HSE06 run on HfVS2Se2, sheet finished: work function = 5.92 eV
r²SCAN+SOC run on Rh6Al2B (Fm-3m), (1 1 1) slab, slab thickness = 13.5 Å finished: work function = 4.87 eV
HSE06 run on Sc3Pt2Ga3 (P-62m), (10-10) slab, slab thickness = 12.2 Å finished: work function = 3.60 eV
HSE06 run on Rh3Sn4 (R-3m), (10-11) slab, slab thickness = 3.5 Å finished: work function = 4.43 eV
r2SCAN run on Ca3Mg4 (I4/mmm), (1 0 1) slab, slab thickness = 7.4 Å finished: work function = 3.09 eV
PBEsol run on Zr3Se4Te2, neutral vacancy on the Se sublattice (VSe) (site 1 of 2) in a sheet, supercell of 27 atoms finished: work function = 4.83 eV
r²SCAN+SOC run on ε1-Cu3Ge (Pmmn), (001) surface, 4.5 Å film finished: work function = 4.71 eV; vs experimental value: Cu3Ge (Pmmn): work function 4.47 eV (epitaxial film on sapphire, average value, Kelvin probe force microscopy)
HSE06 run on La3FeAu (C2/m), (0 1 0) slab, slab thickness = 7.7 Å (remark: doubtful) finished: work function = 2.57 eV
r2SCAN run on Pd2In (Pnma), (0 1 0) slab, slab thickness = 8.4 Å finished: work function = 4.45 eV
PBEsol run on YZnSn2 (P4/nmm), (1 0 0) slab, slab thickness = 4.3 Å finished: work function = 4.11 eV
MS1 run on LaFe2Si, thin (11-20)-oriented layer, ~8 Å thick, indexed on the ordered crystal's axes finished: work function = 3.48 eV
PBEsol run on Mg2LaY2 (Cmcm), (001) surface, 5.5 Å film finished: work function = 3.39 eV